Computed values

At the PBEsol ΔSCF on r²SCAN+rVV10 geometries level, a surface Ti atom (bonded to 8 Si, and to C of the adsorbate; level with the adsorbate-free surface's top heavy atom) beside reacted GaEt3 (split into C4H10Ga (on Si and Ti) and C2H5 (on Si and Ti)) on bare C54-TiSi2(001) (coverage 0.64 per nm²) (remark: its lab check passed, but had no case like this; the thin slab distorts; the surface is metastable, as it has a lower form; other products may be lower) shows a XPS chemical shift of Ti 2p3/2 from the substrate component of 0.37 eV.
According to RPBE ΔSCF on r²SCAN+rVV10 geometries, a surface Ti atom (bonded to 5 N, and to C of the adsorbate; 0.1 Å above the adsorbate-free surface's top heavy atom) beside intact adsorbed Mo(CO)6 on clean TiN(100) surface (surface coverage 0.86 nm⁻²) (remark: its lab check passed, but had no case like this) has a XPS chemical shift of Ti 2p3/2 from the substrate component of -0.07 eV.